We ran RPBE//rev-vdW-DF2 on the elementary step Ir(CH2CHCH2)3* → Ir(CH2CHCH2)2(CH2CCH2)* + H* on O-covered Ir(111) with 7.4 preadsorbed O atoms per nm² (1.61 nm² surface supercell) (remark: the barrier may be far too high, as the path may not begin at the reactant's lowest pose; it binds differently on the clean surface) and found that its energy of the transition state less that on the clean surface, both relative to the gas is 0.72 eV. We ran RPBE//rev-vdW-DF2 on the reaction Ni(CH2CHCH2)(Cp)* → Ni(Cp)* + CH2CHCH2* on Ni/Si-terminated NiSi(111) precovered with 5.2 Cl per nm² (1.16 nm² cell) (remark: the layer rearranges into a higher form than its reference, and a lower one may exist; the search may have missed a lower arrangement of the layer; it binds differently on the clean surface) and found that its energy of the transition state less that on the clean surface, both relative to the gas is 2.43 eV. We ran RPBE//rev-vdW-DF2 on the reaction cyclo[C(CC)CHCHCHCH]* → CHCHCHCHCCC* on Mo(110) precovered with 10.7 O per nm² (1.12 nm² cell) (remark: the layer has a lower arrangement that the search missed; the barrier may be far too high, as the path may not begin at the reactant's lowest pose; the layer rearranges into a higher form than its reference, and a lower one may exist) and found that its energy of the transition state less that on the clean surface, both relative to the gas is 3.57 eV. When the NH3* → NH2* + H* step on the (10-15) facet of Ru precovered with 1.2 DMBD per nm² (1.69 nm² cell, dmbd: 2,3-dimethylbutadiene) is calculated with RPBE//rev-vdW-DF2 (remark: the clean surface's cell may differ in width), the energy of the transition state less that on the clean surface, both relative to the gas is 0.06 eV.